When one impact of a neutral 25 eV Ne atom on clean W(110) surface (incident along the normal, on a line that passes 0.87 Å from W at the top and 0.84 Å from W 2.1 Å below the top, slab at 0 K) is calculated with r²SCAN molecular dynamics (remark: one trajectory, not a mean), the kinetic energy of the scattered Ne is 18.88 eV, the fraction of incident energy retained by the reflected Ne is 75.5 %, the Ne reflection angle (from the surface normal) is 46 deg and the angle between the incoming and outgoing velocity vectors of the reflected neon is 134 deg.
We ran r²SCAN molecular dynamics on one impact of a neutral 50 eV Ne atom on surface-fluorinated monoclinic HfO$_2$($\bar{1}$11) (F areal density 18.3 nm⁻²) (incident along the normal, aimed at a point 0.1 Å from the highest Hf atom, on a line that passes 0.54 Å from F 1.8 Å above the top and 0.10 Å from Hf at the top, slab at 0 K) (remark: not checked against measurements; one trajectory, not a mean) and found that its kinetic energy of the scattered Ne is 10.15 eV, its fraction of incident energy retained by the reflected Ne is 20.3 %, its kinetic energy of the F ejected from the front is 3.68 eV, its exit angle of the F ejected from the front (from the normal) is 49 degrees, its Ne reflection angle (from the surface normal) is 58 deg and its angle between the incoming and outgoing velocity vectors of the reflected neon is 122 deg.